Computed values

Crystal & Symmetry & Theory & Result \\
\hline
CaIr₂In₉ & No. 191 & DFT (r2SCAN) & average Ca Bader charge 1.43 e; average Ir Bader charge -1.32 e; average In Bader charge 0.14 e \\
K₃Pb₂CeSe₆ & No. 12 & r2SCAN+rVV10 & average K Bader charge 0.80 e; average Pb Bader charge 0.98 e; average Ce Bader charge 1.86 e; average Se Bader charge -1.04 e \\
ScIrZn₂ & No. 59 & DFT (r2SCAN) & mean imaginary dielectric constant ε₂ due to interband transitions at wavelengths of 800 to 2500 nm 24 \\
RbKPbS₂ & No. 12 & r2SCAN+rVV10 & average Rb Bader charge 0.82 e; average K Bader charge 0.80 e; average Pb Bader charge 0.73 e; average S Bader charge -1.18 e \\
Ca₃SbP & No. 12 & r2SCAN+rVV10 & volume per atom 27.9 A^3/atom \\
AgTeS₂O₈ & No. 12 & r2SCAN+rVV10 shifted to the HSE06 gap & calculated absorption onset relative to the band gap 0.22 eV; direct absorption onset at α = 10 μm⁻¹ 2.62 eV; linear absorption coefficient (direct transitions, 589 nm) 0.00 per μm; ideal PCE at 0.5 μm absorber thickness (direct transitions only) 12.7 % \\
PdCu2Au2Zn2 & C2/m & DFT (r2SCAN) & CIELAB lightness 84; CIELAB a* 3; CIELAB yellow-blue coordinate b* 12; chroma C* 13 \\
PbAtBr₂ & No. 12 & r2SCAN shifted to the HSE06 gap+SOC & calculated absorption onset relative to the band gap 0.08 eV; direct absorption onset at α = 10 μm⁻¹ 2.87 eV \\
Ba3Ag2Al7 & R-3m & DFT (r2SCAN) & bare plasma frequency ωpl 4.15 eV; r.m.s. Fermi speed 6.06 ×10⁵ m/s; product of resistivity and mean free path 18.2 ×10⁻¹⁶ Ω m²; plasma frequency along the direction where it is lowest 3.90 eV; maximum Drude plasma frequency 4.27 eV; ρ0λ along the best axis 17.5 ×10⁻¹⁶ Ω m² \\
MoN₂F₄ & No. 2 & r2SCAN+U+rVV10 & dE_g/dP 16.1 meV/GPa; calculated band gap volume deformation potential -0.18 eV; calculated rate of change of the minimum vertical gap with the natural logarithm of volume -0.15 eV; logarithmic volume derivative of the magnetic moment 0.03; bulk modulus −V(∂P/∂V) 11.4 GPa \\
CaLa₃Ir₈ & No. 160 & DFT (r2SCAN) & Ca 3d partial density of states at the Fermi level per eV per Ca atom 0.16; La 5d partial density of states at the Fermi level per eV per La atom 0.32; La 4f partial density of states at the Fermi level per eV per La atom 0.050; Ir 5d partial density of states at the Fermi level per eV per Ir atom 1.01 \\
C₃H₅N₅O₃Zn & No. 9 & r2SCAN+rVV10 & C44 12.9 GPa; C55 8.3 GPa; C66 27.2 GPa; C15 11.8 GPa; C25 1.0 GPa; C35 6.1 GPa \\
YMg₁₁Ni & No. 12 & DFT (r2SCAN) & imaginary part of the interband dielectric function at 0.5 eV 104; imaginary part of the interband dielectric function at 0.75 eV 60; imaginary part of the interband dielectric function at 1 eV 38; imaginary part of the interband dielectric function at 1.25 eV 32; imaginary part of the interband dielectric function at 1.5 eV 31; imaginary part of the interband dielectric function at 2 eV 22 \\
CoIn & P6/mmm & DFT (r2SCAN) & volume per atom 17.8 A^3/atom \\
C3H7Br2NO2Pb & P21/c & r2SCAN+rVV10 & electron occupation of the 2p subshell per nitrogen atom 3.8; band center ε_2p − E_VBM of occupied N states -8.32 eV; electron occupation of the 1s subshell per hydrogen atom 0.6; band center ε_1s − E_VBM of occupied H states -6.49 eV; electron occupation of the 6s subshell per lead atom 2.0; band center ε_6s − E_VBM of occupied Pb states -6.30 eV \\
AgInGa₆ & No. 25 & DFT (r2SCAN) & density of states at the Fermi energy 0.30 per eV per atom \\
Hf₂ZnN & No. 166 & DFT (r2SCAN) & free-carrier plasma energy without interband screening 4.25 eV; smallest principal value of unscreened ħω_p 3.62 eV; lowest plasmon energy ħω_pl 15.88 eV; solar absorptance at zero transmittance 45 %; visible light transmission (VLT) through a 10 nm film 22 %; spectral width of the hyperbolic regime 0.00 eV \\
ErMnGe & No. 62 & DFT (r2SCAN) & net moment of the non-4f electrons 0.00 μB per formula unit \\
C₁₂H₁₆ClCuN₄O₅ & No. 2 & r2SCAN+rVV10 & closest H–C contact distance 1.08 Å; closest C–O contact distance 1.14 Å; closest N–C contact distance 1.34 Å; closest O–Cl contact distance 1.44 Å; closest Cu–C contact distance 1.77 Å \\
ScMg₂Rh₃ & No. 164 & DFT (r2SCAN) & volume per atom 15.3 A^3/atom \\
YNi₂RhB & No. 123 & DFT (r2SCAN) & closest Ni–B contact distance 2.01 Å; closest Rh–B contact distance 2.07 Å; closest Y–Rh contact distance 2.84 Å \\
Y4AsP2S & P2/m & DFT (r2SCAN) & enthalpy of formation -2.01 eV/atom \\
La₂AlVO₆ & No. 14 & hybrid DFT (HSE06) & calculated smallest direct band-gap energy Eg,dir 2.77 eV \\
RbLaCdSe3 & Cmcm & r2SCAN+rVV10 & electron occupation of the 4p subshell per rubidium atom 6.0; band center ε_4p − E_VBM of occupied Rb states -10.21 eV; electron occupation of the 5d subshell per lanthanum atom 1.8; electron occupation of the 4f subshell per lanthanum atom 0.2; band center ε_4f − E_VBM of occupied La states -0.69 eV; electron occupation of the 4d subshell per cadmium atom 10 \\
Ba₂Eu₂BiAsO & No. 107 & r2SCAN+rVV10 & ρλ along the worst axis 502 ×10⁻¹⁶ Ω m²; degree of spin polarization of the current -57 % \\
C11H7NO2 & P-1 & r2SCAN+rVV10 & n-type DOS effective mass 8.4 m_0; electron effective density of states (Nc) at 300 K 6.1e+20 per cm³; energy difference between the first and second conduction bands 0.06 eV; effective mass (holes) 5.0 m_0; density-of-states mass md* for holes 5.6 m_0; valence band effective density of states Nv at 300 K 3.3e+20 per cm³ \\
AcBiO₄ & No. 88 & hybrid DFT (HSE06) & calculated smallest direct band-gap energy Eg,dir 2.67 eV; calculated Eg^SOC 2.64 eV; calculated smallest same-k valence-to-conduction gap with SOC 2.64 eV \\
Cs₂BaHgSb₂ & No. 26 & r2SCAN+rVV10 & electron occupation of the 5p subshell per cesium atom 6.0; band center ε_5p − E_VBM of occupied Cs states -10.28 eV; electron occupation of the 5p subshell per barium atom 6.0; band center ε_5p − E_VBM of occupied Ba states -13.71 eV; electron occupation of the 5d subshell per mercury atom 9.9; band center ε_5d − E_VBM of occupied Hg states -7.30 eV \\
MnOF₂ & No. 14 & r2SCAN+U & C44 40.1 GPa; C55 14.6 GPa; C66 20.0 GPa; C15 7.3 GPa; C25 1.4 GPa; C35 0.4 GPa \\
RbMnAsO & Pmc21 & DFT (r2SCAN) & volume per atom 22.2 A^3/atom \\
Ti₂MoNi & No. 123 & DFT (r2SCAN) & density of states at the Fermi energy 0.65 per eV per atom \\
MgMoTeO6 & P21212 & r2SCAN+rVV10 & closest Mo–O contact distance 1.71 Å; closest Te–O contact distance 1.89 Å; closest Mg–O contact distance 2.05 Å \\